First-principles data

With r2SCAN+rVV10, we obtain for the band of the antisymmetric Mo-F stretch of F bonded to Mo (mixed with the motion of the slab's own bonds; the higher in wavenumber of 2 such; 2 modes per cell) at the reacting site after the step N-MoF5* + NH3 → N-MoF4(NH2)* + HF (earlier: MoF6 binds at N-H and loses F as HF; one surface proton had also moved) on β-Si₃N₄(0001) surface terminated with 6.0 NH₂ and 6.0 NH per nm² (1.5 nm² cell) (remark: such values missed their lab check in r2SCAN+rVV10; the product may have lower forms; less sure, as it couples to atoms that were held) a harmonic freq. (intensity-weighted avg.) of 549 cm^-1.
With HSE06 at r2SCAN's lattice, we obtain for B_Si–C_Si in alpha-quartz silicon dioxide (charge 0, C1 symmetry, local vibrational mode: the 2nd highest of 6) (remark: its lab check passed, but had no case like this) a vibrational frequency in the harmonic approximation of 1392 cm^-1.
Calculations on the band of the Si-H stretch of SiH bonded to three Si (one mode per cell) at the reacting site after the step SiH2Cl2(g) → SiHCl2* + H* (at the two atoms of one dimer (bare Si and bare Si)) on bare Si(001) slab with the (2×1) reconstruction (2.4 nm² cell) with r2SCAN+rVV10 (remark: the product may have lower forms) yield a vibrational frequency in the harmonic approximation of 2164 cm^-1, a fundamental frequency in the Morse oscillator model of 2083 cm^-1 and a harmonic freq. (deuterated, H → D) of 1556 cm^-1.
Calculations on the point defect Oᵢ in m-zirconium dioxide (charge +2, C1 symmetry, local vibrational mode: the only one) with HSE06 at r2SCAN's lattice (remark: its lab check passed, but had no case like this; may lie within the host's longitudinal optical band) yield a vibrational frequency in the harmonic approximation of 954 cm^-1.
Calculations on C_Ge–Hᵢ in germanium (at the measured lattice, charge -1, C3v symmetry, local vibrational mode: the 3rd highest of 4, 2-fold degenerate) with DFT-PBEsol yield a harmonic frequency calculated in the 64-atom host supercell with one k-point of 578 cm^-1.
Calculations on C_O–Ca_Hf in monoclinic hafnia (P2₁/c) (charge -1, at a 3-fold site of O, C1 symmetry, local vibrational mode: the only one) with RPBE at r2SCAN's lattice (remark: its lab check passed, but had no case like this) yield a vibrational frequency in the harmonic approximation of 878 cm^-1.
With PBEsol at r2SCAN's lattice, we obtain for a vacancy of N next to interstitial H in wurtzite GaN (P63mc) (charge 0, Cs symmetry, local vibrational mode: the highest of 3, an asymmetric Ga-H-Ga stretch) (remark: rough, as the stretch pulls hard on its neighbours) a vibrational frequency in the harmonic approximation of 1735 cm^-1.
With r2SCAN+rVV10, we obtain for the band of the bend of OH bonded to Ta (the 2nd highest in wavenumber of 3 such; 2 modes per cell) on amorphous Ta₂O₅ with 4.7 OH/nm² (1.3 nm² cell) (remark: such values missed their lab check in r2SCAN+rVV10; one small patch, and a learned potential made the glass) a harmonic freq. (intensity-weighted avg.) of 610 cm^-1 and a harmonic freq. (deuterated, H → D) of 489 cm^-1.
With HSE06 at r2SCAN's lattice, we obtain for Hᵢ–Oᵢ in HZO (Pc) (polar orthorhombic phase, Hf and Zr in alternate (001) planes, charge -3, C1 symmetry, local vibrational mode: the 2nd highest of 4) a harmonic frequency calculated in the 96-atom host supercell with one k-point of 1260 cm^-1.
Calculations on the band of the scissor of NH2 bonded to Al (3 modes per cell) at the reacting site before the step N-H* + Hf(NEtMe)4 → N-Hf(NEtMe)3* + HNEtMe on AlN(10-10), with one NH2 on each top Al and one H on each top N (0.9 nm² cell) with DFT-PBEsol yield a harmonic freq. (intensity-weighted avg.) of 1494 cm^-1.
With DFT-r2SCAN, we obtain for In_Sn–Hᵢ in rutile stannic oxide (charge 0, C1 symmetry, local vibrational mode: the 2nd highest of 3, a bend or wag of H across its bond to O) a vibrational frequency in the harmonic approximation of 1171 cm^-1, a harmonic frequency with the defect's H replaced by D of 854 cm^-1 and a harmonic LVM frequency with one ¹⁶O located 0.98 Å from the defect H replaced by ¹⁸O of 1168 cm^-1.
Calculations on C_O–Hᵢ in alpha-aluminum oxide (R3̄c) (charge -1, C1 symmetry, local vibrational mode: the 2nd highest of 4, a bend or wag of H across its bond to C) with HSE06 at r2SCAN's lattice yield a vibrational frequency in the harmonic approximation of 1163 cm^-1.
With ωB97X-D3(BJ), we obtain for gaseous NHF2 (name: difluoroamine) a harmonic vibrational frequency of mode 1 of 6 (ascending order) of 525 cm^-1, a harmonic vibrational frequency of mode 2 of 6 (ascending order) of 962 cm^-1, a harmonic vibrational frequency of mode 3 of 6 (ascending order) of 1053 cm^-1, a harmonic vibrational frequency of mode 4 of 6 (ascending order) of 1346 cm^-1, a harmonic vibrational frequency of mode 5 of 6 (ascending order) of 1489 cm^-1 and a harmonic vibrational frequency of mode 6 of 6 (ascending order) of 3402 cm^-1.
Calculations on the band of the Mg-O stretch of OH bonded to three Mg (2 modes per cell) at the reacting site after the step O-H* + MoO2Cl2 → O-MoO2Cl* + HCl on hydroxylated MgO(111), with 13.1 bridging OH per nm² (0.9 nm² cell) with r2SCAN+rVV10 (remark: such values missed their lab check in r2SCAN+rVV10; the product may have lower forms; less sure, as it couples to atoms that were held) yield a harmonic freq. (intensity-weighted avg.) of 479 cm^-1.
With ωB97X-D3(BJ), we obtain for gaseous HfOCl (name: chlorooxohafnium) a harmonic vibrational frequency of mode 1 of 3 (ascending order) of 162 cm^-1, a harmonic vibrational frequency of mode 2 of 3 (ascending order) of 376 cm^-1 and a harmonic vibrational frequency of mode 3 of 3 (ascending order) of 975 cm^-1.
Calculations on Al_Y–V_Y in cubic yttria (Ia3̄) (charge -3, C1 symmetry, local vibrational mode: the highest of 2 found about its light atoms, mainly a stretch of O-Al) with HSE06 at r2SCAN's lattice (remark: its lab check passed, but had no case like this) yield a vibrational frequency in the harmonic approximation of 745 cm^-1.
With ωB97X-D3(BJ), we obtain for gaseous CF2I⁻ (singlet, anion of: difluoroiodomethyl radical) a harmonic vibrational frequency of mode 1 of 6 (ascending order) of 75 cm^-1, a harmonic vibrational frequency of mode 2 of 6 (ascending order) of 145 cm^-1, a harmonic vibrational frequency of mode 3 of 6 (ascending order) of 301 cm^-1, a harmonic vibrational frequency of mode 4 of 6 (ascending order) of 640 cm^-1, a harmonic vibrational frequency of mode 5 of 6 (ascending order) of 1025 cm^-1 and a harmonic vibrational frequency of mode 6 of 6 (ascending order) of 1128 cm^-1.
With ωB97X-D3(BJ), we obtain for gaseous SeO2Cl⁻ (singlet, anion of: chlorodioxoselenium) a harmonic vibrational frequency of mode 1 of 6 (ascending order) of 186 cm^-1, a harmonic vibrational frequency of mode 2 of 6 (ascending order) of 198 cm^-1, a harmonic vibrational frequency of mode 3 of 6 (ascending order) of 297 cm^-1, a harmonic vibrational frequency of mode 4 of 6 (ascending order) of 397 cm^-1, a harmonic vibrational frequency of mode 5 of 6 (ascending order) of 973 cm^-1 and a harmonic vibrational frequency of mode 6 of 6 (ascending order) of 988 cm^-1.
Calculations on Hᵢ–Hᵢ in rutile titania (P4₂/mnm) (charge +2, C1 symmetry, local vibrational mode: the highest of 4, mainly a stretch of O-H) with PBEsol at r2SCAN's lattice (remark: the perfect host has unstable modes in r2SCAN) yield a vibrational frequency in the harmonic approximation of 3307 cm^-1.
With HSE06 at r2SCAN's lattice, we obtain for the point defect Nᵢ in cubic indium(III) oxide (charge +3, C2 symmetry, local vibrational mode: the 2nd highest of 3, an asymmetric O-N-O stretch) (remark: its lab check passed, but had no case like this) a vibrational frequency in the harmonic approximation of 1367 cm^-1.
Calculations on gaseous ScOBr (name: bromooxoscandium) with ωB97X-D3(BJ) yield a harmonic vibrational frequency of mode 1 of 3 (ascending order) of 114 cm^-1, a harmonic vibrational frequency of mode 2 of 3 (ascending order) of 309 cm^-1 and a harmonic vibrational frequency of mode 3 of 3 (ascending order) of 1022 cm^-1.
Calculations on gaseous WO2H⁻ (singlet, anion of: hydridodioxotungsten) with ωB97X-D3(BJ) (remark: a ground state's spin is unsure) yield a harmonic vibrational frequency of mode 1 of 6 (ascending order) of 117 cm^-1, a harmonic vibrational frequency of mode 2 of 6 (ascending order) of 272 cm^-1, a harmonic vibrational frequency of mode 3 of 6 (ascending order) of 617 cm^-1, a harmonic vibrational frequency of mode 4 of 6 (ascending order) of 935 cm^-1, a harmonic vibrational frequency of mode 5 of 6 (ascending order) of 987 cm^-1 and a harmonic vibrational frequency of mode 6 of 6 (ascending order) of 1752 cm^-1.
Calculations on gaseous AsOF (name: fluorooxoarsenic) with ωB97X-D3(BJ) yield a harmonic vibrational frequency of mode 1 of 3 (ascending order) of 320 cm^-1, a harmonic vibrational frequency of mode 2 of 3 (ascending order) of 676 cm^-1 and a harmonic vibrational frequency of mode 3 of 3 (ascending order) of 1092 cm^-1.
With DFT-r2SCAN, we obtain for S_As–Si_As in gallium(III) arsenide (charge 0, Cs symmetry, local vibrational mode: the 2nd highest of 3) a vibrational frequency in the harmonic approximation of 399 cm^-1, a harmonic frequency calculated in the 64-atom host supercell with one k-point of 407 cm^-1 and a harmonic frequency with the defect's ²⁸Si replaced by ³⁰Si of 389 cm^-1.
Calculations on gaseous CrCl3⁺ (triplet, cation of: chromium trichloride) with ωB97X-D3(BJ) yield a harmonic vibrational frequency of mode 1 of 6 (ascending order) of 25 cm^-1, a harmonic vibrational frequency of mode 2 of 6 (ascending order) of 66 cm^-1, a harmonic vibrational frequency of mode 3 of 6 (ascending order) of 137 cm^-1, a harmonic vibrational frequency of mode 4 of 6 (ascending order) of 441 cm^-1, a harmonic vibrational frequency of mode 5 of 6 (ascending order) of 531 cm^-1 and a harmonic vibrational frequency of mode 6 of 6 (ascending order) of 615 cm^-1.
Calculations on the point defect B_In in indium(III) phosphide (charge 0, Td symmetry, local vibrational mode: the highest of 2, 3-fold degenerate) with RPBE at r2SCAN's lattice yield a harmonic frequency calculated in the 64-atom host supercell with one k-point of 508 cm^-1.
With ωB97X-D3(BJ), we obtain for gaseous FNO2⁻ (doublet, much stretched, anion of: nitryl fluoride) a harmonic vibrational frequency of mode 1 of 6 (ascending order) of 213 cm^-1, a harmonic vibrational frequency of mode 2 of 6 (ascending order) of 255 cm^-1, a harmonic vibrational frequency of mode 3 of 6 (ascending order) of 487 cm^-1, a harmonic vibrational frequency of mode 4 of 6 (ascending order) of 779 cm^-1, a harmonic vibrational frequency of mode 5 of 6 (ascending order) of 1355 cm^-1 and a harmonic vibrational frequency of mode 6 of 6 (ascending order) of 1606 cm^-1.
With ωB97X-D3(BJ), we obtain for gaseous ReBr3 (name: rhenium tribromide) a harmonic vibrational frequency of mode 1 of 6 (ascending order) of 20 cm^-1, a harmonic vibrational frequency of mode 2 of 6 (ascending order) of 58 cm^-1, a harmonic vibrational frequency of mode 3 of 6 (ascending order) of 83 cm^-1, a harmonic vibrational frequency of mode 4 of 6 (ascending order) of 248 cm^-1, a harmonic vibrational frequency of mode 5 of 6 (ascending order) of 289 cm^-1 and a harmonic vibrational frequency of mode 6 of 6 (ascending order) of 302 cm^-1.
With PBEsol at r2SCAN's lattice, we obtain for Ga on Si's site next to interstitial H in 4H-SiC (P63mc) (4H polytype, charge 0, C1 symmetry, local vibrational mode: the highest of 3, mainly a stretch of C-H) (remark: rough, as the stretch pulls hard on its neighbours) a vibrational frequency in the harmonic approximation of 2721 cm^-1.
Calculations on gaseous IrO2H⁺ (doublet, cation of: hydridodioxoiridium) with ωB97X-D3(BJ) yield a harmonic vibrational frequency of mode 1 of 6 (ascending order) of 256 cm^-1, a harmonic vibrational frequency of mode 2 of 6 (ascending order) of 377 cm^-1, a harmonic vibrational frequency of mode 3 of 6 (ascending order) of 756 cm^-1, a harmonic vibrational frequency of mode 4 of 6 (ascending order) of 1052 cm^-1, a harmonic vibrational frequency of mode 5 of 6 (ascending order) of 1112 cm^-1 and a harmonic vibrational frequency of mode 6 of 6 (ascending order) of 2323 cm^-1.